r2SCAN+rVV10 run on Ruddlesden-Popper Sr3Ti2O7 with 1 Ti replaced by Zr per 2 formula units, stress-free, space group C2, the ideal Ruddlesden-Popper cell's axes a ≤ b (remark: not checked against measurements) finished: lattice constant a = 3.927 Å, lattice constant b = 3.927 Å, lattice constant c = 20.635 Å, volume per formula unit = 159.11 Å³, mean bond angle at the anions that join octahedra = 171.3 degrees
RPBE//rev-vdW-DF2 run on Mo(N(CH3)2)3(NH2) adsorbed on Mo/N-terminated β-Mo2N(001) (remark: the same calculation in rev-vdW-DF2 missed its lab check) finished: formation energy (against Mo(s), CH4(g), NH3(g) and H2(g)) = 6.68 eV
r2SCAN-D4//ωB97X-D3(BJ) run on gaseous ZnEt(NEt2), name: (diethylamido)(ethyl)zinc (remark: not checked against measurements; the ion is at best metastable) finished: adiabatic electron affinity = -0.29 eV, anion vertical detachment energy = 0.77 eV
r2SCAN+rVV10 run on NbCl5 adsorbed on amorphous HfO2 with 6.7 OH per nm², coverage 0.84 per nm², intact (remark: one small patch, and a learned potential made the glass; a bond of the surface opens) finished: net Bader charge on the adsorbate = -0.34 e, vacuum level shift on adsorption = 1.65 eV
scalar-relativistic r2SCAN run on neutral Al atom interacting with a neutral W atom in vacuum, lowest electronic state located, positive if the negative end points away from W finished: dipole moment (1.2 Å apart) = 2.43 D, dipole moment (1.3 Å apart) = 2.60 D, dipole moment (1.4 Å apart) = 2.46 D, dipole moment (1.5 Å apart) = 2.05 D, dipole moment (1.6 Å apart) = 1.59 D, dipole moment (1.8 Å apart) = 0.94 D
r2SCAN+rVV10 run on a-SiO2 with a surface OH coverage of 4.1 per nm², reaction OH* + aniline → NHPh* + H2O, in-plane cell area 1.45 nm² (remark: this method missed its lab check on barriers; one patch of a glass that a learned potential made; the slab has a lower form) finished: activation barrier (from the adsorbed state) = 1.80 eV, transition-state energy (relative to the separated reactants) = 0.67 eV
B2GP-PLYP-D3(BJ)//ωB97X-D3(BJ) run on the gas-phase dissociative ionization e⁻ + PtOBr2 → PtOBr + Br⁺ + 2 e⁻ (remark: not checked against measurements; includes a large, rough spin-orbit shift; a ground state's spin is unsure) finished: thermochemical threshold energy at 0 K = 13.55 eV
HSE06 (relaxed in HSE06) + transition-state theory with r2SCAN prefactors run on an O vacancy in amorphous In-Ga-Zn oxide (In:Ga:Zn = 1:2:1), mean over sites (remark: a learned potential made the glass; not checked against measurements) finished: log10 of the lowest-barrier hop's rate per second (charge +2, the vacancy moves, at 100 °C) = 5.2, log10 of the lowest-barrier hop's rate per second (charge +2, the vacancy moves, at 250 °C) = 7.3, log10 of the lowest-barrier hop's rate per second (charge +2, the vacancy moves, at 400 °C) = 8.6